DFT results

Ru_2 on fully CH3-terminated Si(111) (one CH3 on each top Si atom), non-reacted adsorption configuration by DFT-PBEsol (remark: the same calculation in r2SCAN+rVV10 missed its lab check; an atom lies within the surface; may include a change of the surface itself; the lowest form lies wholly beneath the top layer; the two forms lie at unlike depths, so it's no preference of shape; the flat form isn't level) → E(heaped or upright) − E(flat-lying) 8.57 eV
a 3-atom Al cluster on α-cristobalite SiO2(101) with 2.4 OSiMe3 and 2.4 OH per nm², unreacted with the surface by rev-vdW-DF2 (remark: the same calculation in r2SCAN+rVV10 missed its lab check; may include a change of the surface itself; an atom lies within the surface; rests on an intact structure that is metastable against reacting with the surface; the flat form isn't level) → E(heaped or upright) − E(flat-lying) -0.28 eV
Pt_5 cluster on W(110) with a 1/2 ML (2×1) O overlayer in threefold hollows, non-reacted adsorption configuration by DFT-PBEsol (remark: the same calculation in r2SCAN+rVV10 missed its lab check; a larger cell may hold a lower, longer shape; rests on an intact structure that is metastable against reacting with the surface; the flat form may be barely stable, or a saddle; the flat form isn't level) → E(heaped or upright) − E(flat-lying) 0.13 eV
a 6-atom Pd cluster on θ-TaN(0001), with a full layer of NH in the places of the next N, unreacted with the surface by DFT-PBEsol (remark: the same calculation in r2SCAN+rVV10 missed its lab check; a lower flat form between the capping groups may have been missed; a larger cell may hold a lower, longer shape; an idealized termination) → E(heaped or upright) − E(flat-lying) -2.06 eV